Simulation summary

HSE06 ΔSCF on r2SCAN+rVV10 geometries gives a surface Hf atom (bonded to 6 O, and to O of the adsorbate; 1.6 Å below the adsorbate-free surface's top heavy atom; one of 3 alike) beside intact adsorbed W(CO)6 on monoclinic HfO2(-111) hydroxylated to 2.3 bridged and 2.3 terminal OH groups/nm² (coverage = 0.76/nm2) (remark: its lab check passed, but had no case like this; its calibration, in a metal, may not carry over; a bond of the surface opens; less sure for a transition metal in a compound) a Hf 4f7/2 core-electron binding energy (CEBE) from the adsorbate-free substrate's vacuum level on a scale anchored to one measured line of 21.42 eV.